DFT results

Crystal; System; Method; Remark; Result
bare Mo(110); "reaction OH* → O* + H* (ligand's decomposition on a metal; following H2O → OH* + H), 1.12 nm² cell"; transition-state theory on r²SCAN+rVV10; -; "log10 of the rate constant of crossing the barrier in s⁻¹ (100 °C) 5.7; log10 of the rate constant of crossing the barrier in s⁻¹ (200 °C) 7.2; log10 of the rate constant of crossing the barrier in s⁻¹ (300 °C) 8.3; log10 of the rate constant of crossing the barrier in s⁻¹ (400 °C) 9.0"
otherwise H-covered Si(110); reaction CH3* + H* → CH4(g) (recombinative desorption) at two top atoms that surface each other across a trough (Ge-CH3 and Ge-H), 1.25 nm² cell; transition-state theory on HSE06-D3(BJ)//r²SCAN+rVV10 with a ωB97M-V cluster correction; "r2SCAN+rVV10 missed its lab check on barriers; a state with two lone dangling bonds may have a lower, spin-polarized form"; "log10 of the rate constant of crossing the barrier in s⁻¹ (from the start of the path, 400 °C) -7.1; log10 of the rate constant of crossing the barrier in s⁻¹ (from the start of the path, 600 °C) -2.5; log10 of the rate constant of crossing the barrier in s⁻¹ (from the start of the path, 800 °C) 0.4; log10 of the rate constant of crossing the barrier in s⁻¹ (from the start of the path, 1000 °C) 2.4"
α-cristobalite SiO2(101) with 4.9 single silanols per nm²; "reaction O-Hf(C5H5)(NMe2)2* + O3 → O-Hf(NMe2)2(C5H5O3)* (oxidant's insertion; following O-H* + HfCp(NMe2)3 → O-Hf(C5H5)(NMe2)2* + HNMe2; the grafted Hf is bonded to one O of the surface), 1.63 nm² cell"; transition-state theory on RPBE//r²SCAN+rVV10; "not checked against measurements; a lower path may exist; a spin crossing wasn't calculated; an electron probably moves on adsorption; its electronic state is in doubt; one determinant describes ozone poorly; the surface has already gained unpaired spins"; "log10 of the rate constant of crossing the barrier in s⁻¹ (from the adsorbed state, 100 °C) 2.3; log10 of the rate constant of crossing the barrier in s⁻¹ (from the adsorbed state, 200 °C) 4.2; log10 of the rate constant of crossing the barrier in s⁻¹ (from the adsorbed state, 300 °C) 5.5; log10 of the rate constant of crossing the barrier in s⁻¹ (from the adsorbed state, 400 °C) 6.4"
Ge(100)-(2×1) with 0.5 ML OH and 0.5 ML H, one of each per dimer, every OH on the same side of the dimer row; reaction O-H* + SiH3(NiPr2) → O-SiH3* + HNiPr2 (first ligand exchange), A = 1.28 nm² per surface cell; transition-state theory on HSE06-D3(BJ)//r²SCAN+rVV10; "r2SCAN+rVV10 missed its lab check on barriers; a higher saddle may lie on the way"; "log10 of the rate constant of crossing the barrier in s⁻¹ (from the adsorbed state, 100 °C) 4.8; log10 of the rate constant of crossing the barrier in s⁻¹ (from the adsorbed state, 200 °C) 6.3; log10 of the rate constant of crossing the barrier in s⁻¹ (from the adsorbed state, 300 °C) 7.3; log10 of the rate constant of crossing the barrier in s⁻¹ (from the adsorbed state, 400 °C) 8.0"
clean Si(001)-2×1, strained by −3.0% in its plane; reaction SiH4(g) → SiH3* + H* (dissociative adsorption) at the two atoms of one dimer (bare Si and bare Si), 2.22 nm² cell; transition-state theory on rev-vdW-DF2//r²SCAN+rVV10; r2SCAN+rVV10 missed its lab check on barriers; "log10 of the rate constant of crossing the barrier in s⁻¹ (from the adsorbed state, 800 °C) 10.3; log10 of the rate constant of crossing the barrier in s⁻¹ (from the adsorbed state, 1000 °C) 10.5"
beta-Si3N4 (0001) surface, 6.0 NH2/nm² + 6.0 NH/nm²; reaction N-H* + WF6 → N-WF5* + HF (first ligand exchange), A = 1.50 nm² per surface cell; transition-state theory on HSE06-D3(BJ)//r²SCAN+rVV10; "r2SCAN+rVV10 missed its lab check on barriers; other bonds change too"; log10 of the rate constant of crossing the barrier in s⁻¹ (from the adsorbed state, 400 °C) 6.0
AlN(10-10) with Al-NH2 and N-H surface groups, one on each top Al and N atom; reaction N-H* + ZrCp(NMe2)3 → N-Zr(C5H5)(NMe2)2* + HNMe2 (first ligand exchange), A = 0.93 nm² per surface cell; transition-state theory on ωB97M-V//r²SCAN+rVV10; r2SCAN+rVV10 missed its lab check on barriers; "log10 of the rate constant of crossing the barrier in s⁻¹ (from the adsorbed state, 100 °C) 0.2; log10 of the rate constant of crossing the barrier in s⁻¹ (from the adsorbed state, 200 °C) 2.8; log10 of the rate constant of crossing the barrier in s⁻¹ (from the adsorbed state, 300 °C) 4.5; log10 of the rate constant of crossing the barrier in s⁻¹ (from the adsorbed state, 400 °C) 5.6"
monoclinic HfO2(-111) with hydroxyl coverages of 2.3 OH/nm² (terminal) and 2.3 OH/nm² (bridging); reaction O-H* + TaCl5 → O-TaCl4* + HCl (first ligand exchange), A = 1.31 nm² per surface cell; transition-state theory on r²SCAN+rVV10; "this method missed its lab check on barriers; other bonds change too; the products lie above the transition state; the saddle may be that of another motion"; "log10 of the rate constant of crossing the barrier in s⁻¹ (from the adsorbed state, 100 °C) -1.5; log10 of the rate constant of crossing the barrier in s⁻¹ (from the adsorbed state, 200 °C) 1.7; log10 of the rate constant of crossing the barrier in s⁻¹ (from the adsorbed state, 300 °C) 3.8; log10 of the rate constant of crossing the barrier in s⁻¹ (from the adsorbed state, 400 °C) 5.2"